DFT-r2SCAN gives monoclinic RhCo2Cu2Al5 (space group C2/m) an average of the 10 shortest interatomic distances from the Rh site of 2.560 Å.